Calculated properties

Within RPBE, CF adsorbed on bare cubic TaN(100), distorted (coverage 0.65 per nm², intact) (remark: the same calculation in r2SCAN+rVV10 missed its lab check; distant slab atoms move, so it may depend on the cell's size; the thin slab distorts; the surface is metastable, as it has a lower form; at best metastable, as a reacted form is lower in r2SCAN+rVV10) is found to have an adsorption energy (negative if bound) of -3.40 eV.

Within r²SCAN, Tc on Ge's site in rutile GeO2 (P42/mnm) (net spin 3 μB at charge 0 and 2 μB at charge -1) (remark: one charge would lose its carrier to a band; such barriers missed their lab check, and real ones can be far lower) is found to have a classical barrier for electron capture at charge state 0 (configuration-coordinate diagram) of 0.34 eV, a Marcus barrier for conduction-band electron capture by the 0 charge state of 0.33 eV, a classical thermal barrier for hole capture from the 1D configuration-coordinate model, starting charge state -1 of 1.80 eV and a Marcus activation energy for hole capture by the defect in charge state -1 of 1.99 eV.

Be on C's site next to N on C's site in C (Fd-3m) (charge 0, spin 1/2, about Cs symmetry, nucleus: C with 4 C at 1.49 to 1.55 Å, 1.49 Å from the atom with the most spin) was studied in HSE06, where its A_iso(¹³C) equals -12.2 MHz, its dipolar ¹³C hyperfine coupling constant T (A∥ = a_iso + 2T) equals 1.87 MHz, its Voronoi atomic spin population ρ equals 0.003 electrons, its PAW-sphere s spin population of the atom equals -0.002 electrons and its spin-up minus spin-down p occupation in the atom's PAW sphere equals -0.002 electrons.

N on O's site in monoclinic ZrO2 (P21/c) (on the O site with 3 Zr neighbours at a mean 2.09 Å, net spin 1 μB at charge +2 and 0 μB at charge +1, in a metastable form at charge +1) was studied in r²SCAN (remark: it has rearranged away from the named sites; one charge is never the lowest (negative U)), where its ΔQ (+2/+1) equals 4.12 amu^½ Å and its max. atomic displacement, +2/+1 equals 0.49 Å.

O_i near the Al₂SiO₅/GaN(0001) interface (0.0 Å into the amorphous Al2SiO5 from interface 2, the N face, (000-1), of GaN against Al2SiO5, bonded to 1 Al + 3 Ga at charge +2, bonded to 1 Ga + 2 Si at charge -2) was studied in HSE06 (remark: one site in one model; includes a wider rearrangement of the stack; the defect moves or rebonds away from this site; its depth differs with its charge; this method missed its lab check; includes rebonding), where its ΔQ (+2/0) equals 22.7 amu^½ Å.

Within HISS, an antimony monovacancy (V_Sb) in gallium antimonide (GaSb) (total spin moment of 1 μB in the 0 charge state and 0 μB in the -1 charge state) (remark: one charge is never the lowest (negative U); the same atoms are lower as another defect; one vibration describes it poorly; such values missed their lab check) is found to have an effective phonon energy ħΩ in charge state 0, along the 0/-1 configuration coordinate of 8 meV, a Huang-Rhys parameter for charge state -1, from the relaxed geometry of charge state 0 of 46 and an effective phonon energy ħΩ in charge state -1, along the 0/-1 configuration coordinate of 9 meV.

Ti(N(CH3)2)2Cl2 adsorbed on Si-terminated C49-TiSi2(021) (axes a < c < b) was studied in rev-vdW-DF2 (remark: some starts fell apart, so it may be short-lived), where its d_min(Ti–Si), adsorbate Ti to surface Si equals 2.65 Å, its shortest Ti-Ti bond length at the adsorbate/surface interface equals 2.95 Å, its d_min(N–Si), adsorbate N to surface Si equals 1.89 Å, its d_min(Cl–Si), adsorbate Cl to surface Si equals 2.45 Å, its d_min(Cl–Ti), adsorbate Cl to surface Ti equals 2.72 Å and its d_Ti–N of the adsorbed species equals 2.10 Å.

The reaction F* + H* → HF(g) (recombinative desorption) at an adatom and the nearest rest atom (Ge-F and Ge-H) on otherwise clean Si(111)2×2 with adatoms (in-plane supercell area 1.54 nm²) was studied in transition-state theory on rev-vdW-DF2//r²SCAN+rVV10 (remark: r2SCAN+rVV10 missed its lab check on barriers), where its log10(k/s⁻¹) at 400 °C equals 1.0, its log10(k/s⁻¹) at 600 °C equals 3.8, its log10(k/s⁻¹) at 800 °C equals 5.6 and its log10(k/s⁻¹) at 1000 °C equals 6.9.

The reaction GeCl3* → GeCl2* + Cl* (decomposition of an adsorbed fragment; the group's Cl moves to a surface Si atom that is two bonds from its site, and its Ge atom bonds to a surface Si atom that is two bonds from its site) at the two atoms of one dimer (Si-GeCl3 and Si-Cl) on otherwise bare Si(001)-(2×1) (in-plane supercell area 2.36 nm²) was studied in r²SCAN+rVV10 (remark: this method missed its lab check on barriers; may be too high, as neighbouring dimers tilt alike at a saddle; the path was followed in a higher electronic state; the surface rearranged as it relaxed), where its activation energy from the start of the reaction path equals 0.35 eV and its E_a,rev equals 1.40 eV.

interstitial H atom in the vicinity of the a-ZrO₂/a-Al₂O₃ interface (site in a-ZrO₂ at 1.9 Å from interface no. 2, bound to 1 O in the +1 state and to 2 Zr in the -1 state, Fermi energy at the a-ZrO₂ valence band edge, vs. H₂ molecules) was studied in HSE06 (remark: one site in one model; not checked against measurements), where its ΔH_f (q = +1) equals -3.66 eV and its ΔH_f (q = -1) equals 4.26 eV.

Within rev-vdW-DF2, atomic Si adsorbed on Ni-terminated δ-Ni2Si(100) (axes b < a < c) precovered with 15.3 Si per nm² (slab cell with a surface area of 1.05 nm²) is found to have a shortest Si-Si bond length at the adsorbate/surface interface of 2.39 Å.

the product complex of the gas-phase ligand exchange WH(O)F3 + AlH3 → WH2(O)F2 + AlH2F (singlet) was studied in ωB97M-V//ωB97X-D3(BJ) (ωB97X-V for some structures) (remark: not checked against measurements), where its ΔH(298 K) relative to separated reactants equals -233.4 kJ/mol.

Within r²SCAN, an O atom (bonded to 3 In and 1 Ga at 1.95 to 2.30 Å) in non-crystalline In-Ga oxide of metal composition In:Ga = 2:1 (undefected host, quenched structure no. 4) (remark: such values missed their lab check; a learned potential made the glass) is found to have a ¹⁷O C_Q of 2.73 MHz and an electric-field-gradient (EFG) asymmetry η of 0.39.

Within rev-vdW-DF2//r²SCAN+rVV10, the reaction Cd* + 2 F* + 2 SiBr4(g) → Cd vacancy + CdBr2(g) + 2 SiFBr3(g) at a top Cd atom (originally bonded to 7 F) on CdF₂ surface with (111) orientation (1.50 nm² slab cell) (remark: r2SCAN+rVV10 missed its lab check on which materials etch) is found to have an overall reaction energy per removed atom of 0.80 eV.

Within r²SCAN+rVV10, the band of the Si-O stretch of OH bonded to Si (mixed with the motion of the slab's own bonds; bend of OH bonded to Si; the higher in wavenumber of 2 such; 5 modes per cell) at the reacting site after the step O-H* + HfCp2Cl2 → O-Hf(C5H5)2Cl* + HCl on α-cristobalite SiO₂(101) surface with 4.9 single silanol groups per nm² (1.6 nm² per periodic cell) (remark: such values missed their lab check in r2SCAN+rVV10; the product may have lower forms) is found to have an intensity-weighted harmonic frequency ΣI_iω_i/ΣI_i of 961 cm-1 and a ν̃_harm with H replaced by ²H of 936 cm-1.

An In atom (bonded to 5 O at 2.00 to 2.39 Å) in a-In–Ga–Zn–O with cation ratio In:Ga:Zn = 1:4:1 (undefected host, quenched structure no. 3) was studied in r²SCAN (remark: such values missed their lab check, which had only other elements; a learned potential made the glass), where its ¹¹⁵In NQCC (C_Q) equals -286 MHz and its electric-field-gradient (EFG) asymmetry η equals 0.39.

gaseous WCp(NO) (name: (cyclopentadienyl)(nitrosyl)tungsten) was studied in binary-encounter-Bethe (BEB) theory on G0W0 levels//ωB97X-D3(BJ) (remark: not checked against measurements; a ground state's spin is unsure; spin-contaminated), where its σ_max (total electron-impact ionization) equals 22.3 Å² and its electron energy at the ionization cross section maximum equals 72 eV.

Within HSE06-D3(BJ)//r²SCAN+rVV10, the reaction Zr* + 4 F* + 4 HNMe2(g) → Zr vacancy + Zr(NMe2)4(g) + 4 HF(g) at a top Zr atom (originally bonded to 6 F) on ZrF₄ in the amorphous phase (1.39 nm² slab cell) (remark: r2SCAN+rVV10 missed its lab check on which materials etch; one site of one small amorphous model) is found to have an overall reaction energy per removed atom of 7.36 eV.

the P21/c monoclinic phase of Hf₀.₇₅Zr₀.₂₅O₂ with Ti dopants occupying 3.12% of cation sites (stress-free, Hf₂₃Zr₈TiO₆₄ SQS supercell, one configuration) was studied in GGA-PBEsol, where its ⟨ε^S⟩, static relative permittivity equals 19.4, its lowest eigenvalue of the clamped static dielectric tensor equals 15.8, its middle principal static relative permittivity at fixed strain equals 20.1 and its highest principal static relative permittivity at constant strain equals 22.4.

The silicon-vacancy pair (Si_Hf–V_O) in HZO (HfZrO₄) (Pc, no. 7) (at an O site coordinated by 2 Hf and 1 Zr (mean distance 2.11 Å), magnetic moment 0 μB in charge state 0 and 1 μB in charge state -1, metastable configuration in charge state -1) was studied in HISS (remark: it has rearranged away from the named sites; this method missed its lab check), where its trap level E_t − E_v (0/-1) equals 5.78 eV and its trap depth E_c − E_t (0/-1) equals 0.72 eV.

Within optB86b-vdW on r²SCAN geometries, vacancy-mediated migration of titanium in zirconium disilicide (ZrSi₂) (Cmcm, no. 63) (substitutional on the Zr site, bound to V_Zr, lattice parameters c < a < b, chemical-potential bounds set by elemental phases or spontaneous vacancies, no competing compounds) (remark: the same calculation in r2SCAN missed its lab check; diffusion in real samples may be far faster) is found to have an E_a for diffusion, equilibrium c_v, Zr-rich of 8.28 eV and an E_a for diffusion, equilibrium c_v, Si-rich of 6.27 eV.

the reaction Si3H8* → SiH3SiH2* + SiH3* on Ni/Si-terminated NiSi(111) precovered with 1.9 (Cp) per nm² (1.54 nm² cell) was studied in optB88-vdW//rev-vdW-DF2 (remark: the same calculation in rev-vdW-DF2 missed its lab check on clean surfaces' barriers), where its activation energy (E_a) relative to the adsorbed reactant state equals 0.98 eV, its activation energy of the reverse reaction from the separately adsorbed products equals 2.52 eV and its apparent activation energy relative to the gas-phase reactant equals 0.19 eV.

Within optB88-vdW//rev-vdW-DF2, the splitting of an acac ligand from adsorbed Rh(acac)3, giving adsorbed Rh(acac)2 and co-adsorbed acac, on the rhodium (211) surface precovered with 0.6 CH₃ per square nanometre (1.78 nm² cell, acac: acetylacetonate) (remark: the same calculation in rev-vdW-DF2 missed its lab check on clean surfaces' barriers; DFT didn't follow the whole path) is found to have an activation energy (E_a) relative to the adsorbed reactant state of 0.93 eV.

Within DD-PBE0 on HSE06 geometries, the boron-silicon pair (B_Si–Si_N) in β-silicon nitride (charge +1, spin 1/2, on the N site with 3 Si at a mean 1.73 Å, about C1 symmetry, nucleus: Si with 3 N at 1.70 to 1.73 Å and 1 Si at 2.21 Å, 2.21 Å from the atom with the most spin) is found to have a Voronoi atomic spin population ρ of 0.026 electrons.

Within r²SCAN, missing O atom with 2 H atoms added, near the boundary of amorphous ZrO₂ on amorphous SiO₂ (0.3 Å into the a-ZrO₂ from interface 1) (remark: one site in one model; the passivant doesn't stay bonded at the defect; this method missed its lab check) is found to have an O-H bond length, charge state +4 of 0.964 Å, a harmonic-approximation O-H stretch wavenumber ν̃ at q = +4 of 3785 cm-1, an anharmonic O–H stretch-mode frequency at charge state +4 of 3619 cm-1, a harmonic O–²H stretching frequency, charge state +4 of 2755 cm-1 and an anharmonic stretch wavenumber of the O-D bond, charge +4 of 2667 cm-1.

A Zn atom (bonded to 4 O; 3.52 Å from the defect) at an O vacancy with one H 2.2 Å away (charge -1; as H on metal; the missing O was bonded to 2 In and 1 Zn; the metals nearest to the vacant site are Zn at 1.7 Å, In at 1.7 Å, In at 1.9 Å, Zn at 3.1 Å and Zn at 3.5 Å) in non-crystalline In-Zn oxide of metal composition In:Zn = 1:1 was studied in LAK on r²SCAN geometries (remark: such values missed their lab check; a learned potential made the glass; it may ionize in a larger cell; metals trap two of the electrons, and in HSE06 such forms are almost never as stable as charge +1), where its ⁶⁷Zn quadrupolar coupling constant C_Q equals 44.0 MHz.

the aqueous oxidation of the Ge-Si bond of GeHF2-SiH3 (a cluster model of SiGe) by H2O2 (3 further explicit waters, etchant at 1 mol/L, multistep oxidation) was studied in PBE0-D3(BJ)/SMD//B3LYP-D4 (remark: this method missed its lab check), where its Gibbs energy of the third transition state relative to the separated reactants (Ge-O forms, O-O breaks and 2 H transfers, 25 °C) equals 71.1 kJ/mol.

Within r²SCAN+rVV10, a ferroelectric Pca2_1 ZrO₂(001) film sandwiched between Mo(110) electrodes under short-circuit conditions (8 cation planes, bcc Mo electrodes strained to the film, abrupt interfaces, single domain, P relative to cubic fluorite, top interface with 1/2 O removed and 1/2 F added per outermost cation, P pointing toward the top interface) (remark: the same calculation in HSE06 missed its lab check) is found to have an E_C − E_F at the interface that the polarisation points away from of 1.46 eV, an electron barrier height for polarization directed toward the interface of 1.63 eV, a φ_Bp at the interface where P points from the electrode into the film of 2.94 eV and a p-type Schottky barrier with polarisation pointing towards the interface of 2.78 eV.

Interstitial I in RhSi (Pnma) (most stable site, I takes a site of Si and pushes that atom out, I next to 6 Rh and 4 Si, host Si displaced off the lattice sites) was studied in r²SCAN, where its partial charge on iodine from Bader analysis equals 0.18 e and its V_Bader(I) equals 19.2 Å3.

Cleavage fracture along a (0001) sheet of He_i defects in cobalt (Co) (P6₃/mmc, no. 194) (helium sheet concentration 4.78/nm², equivalent to 1 in every 4 primitive planar cells, neutral supercell, split at an interlayer distance of 1.98 Å) was studied in r²SCAN on rescaled PBEsol geometries (remark: not checked against measurements), where its E_seg per He atom (bulk → relaxed cleavage surface, negative values weaken cohesion) equals -4.76 eV, its relative change in relaxed W_sep vs. the pure crystal equals -82.5 % and its relaxed W_sep (total for the two surfaces) equals 0.769 J m-2.

Within DD-PBE0 on HSE06 geometries, a vanadium-on-silicon substitution complexed with a silicon monovacancy in 4H-silicon carbide (4H polytype, charge -2, spin 1/2, on the hexagonal site of Si and the quasi-cubic site of Si, about C1 symmetry, nucleus: C with 3 Si at 1.82 to 1.83 Å, with the most spin) (remark: the ground state is unsure) is found to have an A_iso(¹³C) of 105 MHz, a dipolar ¹³C hyperfine coupling constant T (A∥ = a_iso + 2T) of 50.4 MHz and a Voronoi atomic spin population ρ of 0.567 electrons.

Within RPBE//rev-vdW-DF2, the elementary step MoF₆* → MoF₅* + F* on CO-covered Mo(110) with 10.7 preadsorbed CO per nm² (slab cell with a surface area of 1.12 nm²) (remark: the reactant is unbound in this method, so this means little) is found to have an activation energy (E_a) relative to the adsorbed reactant state of 0.32 eV.